We ran MACE-MPA-0 (machine-learned potential) on strontium calcium zinc oxide (SrCaZn$_{2}$O$_{4}$) (Pmn2$_{1}$, no. 31) and found that its arithmetic mean of the Voigt and Reuss shear moduli is 50.00 GPa, its aggregate Young's modulus Y (VRH) is 123.9 GPa, its largest normal-mode wavenumber at the simulation cell's Brillouin-zone center is 576.7 1/cm, its alloy formation enthalpy from the Pnma parent compounds SrZnO$_{2}$ and CaZnO$_{2}$ is 11.11 meV atom⁻¹, its VRH Poisson's ratio is 0.239 and its polycrystalline P-wave velocity is 5.401 km/s. We ran r²SCAN on $\mathrm{Al_{Pb}}$ in lead(IV) sulfide (Pa$\bar{3}$, no. 205) (1 of 16 replaced) and found that its energy of substitution is -0.10 eV. We ran r²SCAN on Ca substituting for Ba in Ba2Au3AgGa4 (C222) (1 in 6) and found that its energy of substitution is 0.18 eV. We ran r2SCAN+SOC on $\mathrm{Se_{i}}^{0}$ in Mo1 Nb3 S7 Se1 (R3m, no. 160) (36-atom host supercell) and found that its mean density of states in a window of roughly ±0.4 eV centred on E$_{F}$ is 0.542 states/eV per atom.